First-principles data

With ωB97M-V//r2SCAN+rVV10, we obtain for the reaction O-H* + Si(NCO)4 → O-Si(NCO)3* + HNCO at a full inhibitor layer of (dimethylamino)trimethylsilane (bound by SiMe3(NMe2) + H* → SiC3H9* + C2H7N; 2.8 per nm²) on a-SiO2 with a surface OH coverage of 4.1 per nm² (1.45 nm² cell) (remark: not checked against measurements; one patch of a glass that a learned potential made; the slab has a lower form) a transition-state energy (relative to the separated reactants) of 1.86 eV, an activation barrier (from the adsorbed state) of 2.74 eV, a shift of the transition-state energy by the inhibitor (inhibited less uninhibited surface, each at its best site) of 1.49 eV, a reaction energy (from the separated reactants to the adsorbed products) of -0.28 eV and a reaction energy (from the separated reactants to the separated products) of 0.17 eV.

With r2SCAN+rVV10, we obtain for the reaction [C6H5FN]* + HfCl4 → Cl* + [C6H5FN]HfCl3 at a full inhibitor layer of FC6H4NH2 (bound by FC6H4NH2 + OH* → C6H5NF* + H2O; 3.3 per nm²) on a-HfO2 with a surface OH coverage of 6.7 per nm² (1.19 nm² cell) (remark: not checked against measurements; one patch of a glass that a learned potential made) a reaction energy (from the separated reactants to the separated products) of 0.04 eV.

Calculations on MoO2Cl2 adsorbed on a full inhibitor layer of CF3C2H4SH (bound by CF3C2H4SH → C3H4SF3* + ½ H2; 5.6 per nm²) on pristine (100) surface of TiN (1.78 nm² cell, gas at 10 Pa) with transition-state theory on r2SCAN+rVV10 (remark: not checked against measurements; its electronic state is in doubt; with estimated vibrations) yield a log10 of the equilibrium fractional coverage by the intact molecule, ignoring reactions (400 °C) of -11.0.

With rev-vdW-DF2//r2SCAN+rVV10, we obtain for the reaction Cu(hfac)2 → Cu(hfac)* + hfac* (Cu(hfac)2 = bis(hexafluoroacetylacetonato)copper) at a full inhibitor layer of aniline (bound by aniline → C6H6N* + ½ H2; 1.9 per nm²) on clean Ru(0001) surface (1.57 nm² cell) (remark: not checked against measurements; from a constrained structure, not a true saddle) a transition-state energy (relative to the separated reactants) of -2.08 eV and a shift of the transition-state energy by the inhibitor (inhibited less uninhibited surface, each at its best site) of 1.69 eV.